Computed values

## hydrogen interstitial close to the amorphous SiO2/amorphous InGaZnO4 interface, z = 3.5 Å into a-InGaZnO4 (z = 0 at interface 1), nearest bonded atoms 1 O at q = +1 and 1 Ga at q = -1
r2SCAN results
remark: one site in one model; shallow levels aren't counted
lowest-formation-energy charge state across the whole amorphous InGaZnO4 band gap: 1 e